DFT results

We ran r2SCAN on Cu1 O6 S2 Sr1 (P1̄) and found that its density ρ is 3.55 g/cc, its energy above the convex hull of competing phases is 87 meV per atom, its cohesive energy per atom is 4.63 eV per atom and its DOS at EF is 0.17 per eV per atom. When Ag2 O5 Zn2 (C2) is calculated with r2SCAN+rVV10, the E_form is -0.74 eV per atom. When C1 Cr1 Ta1 (Pmmn) is calculated with r2SCAN, the theoretical bandgap is 0.00 eV. When Au5 Mo1 P4 (P1̄) is calculated with r2SCAN+rVV10, the E_form is -0.16 eV per atom. When BeGeN2 (Pmc21) is calculated with r2SCAN, the cell volume per atom is 9.2 Å3/atom. We ran r2SCAN on Ba3 Bi4 Sn3 (I4̄3d) and found that its density ρ is 7.06 g/cc, its energy above the convex hull of competing phases is 142 meV per atom, its cohesive energy per atom is 3.05 eV per atom and its DOS at EF is 0.52 per eV per atom. We ran G0W0 from r2SCAN on C3 F18 Li1 P1 (P1̄) and found that its theoretical direct QP gap (G₀W₀+SOC) is 14.03 eV and its theoretical minimum direct gap minus fundamental gap from G0W0 with spin-orbit coupling is 0.00 eV. When Nb2 O7 Si1 (P2₁) is calculated with r2SCAN+rVV10, the cell volume per atom is 12.4 Å3/atom. When Ba2 Bi1 Sb1 Sr2 Te1 (I2₁2₁2₁) is calculated with r2SCAN+rVV10, the cell volume per atom is 38.5 Å3/atom. When Gd1 O4 Zr1 (P1̄) is calculated with r2SCAN (remark: the magnetic order is undecided), the total magnetic moment per atom is 0.33 Bohr magnetons per atom. We ran r2SCAN+rVV10 on BiSc2O5 (Amm2) (no spin) and found that its theoretical bandgap is 0.68 eV. When Ag1 N1 S1 Zr1 (Pmmn) is calculated with HSE06, the theoretical bandgap is 2.28 eV. When Sc1 Si1 (P6̄2m) is calculated with r2SCAN, the cell volume per atom is 20.3 Å3/atom. When Al4 Fe3 Rh1 (P4/mmm) is calculated with r2SCAN, the E_form is -0.44 eV per atom. When RbTlGe2Te3 (P213) is calculated with r2SCAN+rVV10, the cell volume per atom is 34.0 Å3/atom. We ran r2SCAN on Pa5Se4S (R-3m) and found that its B0 is 100 GPa.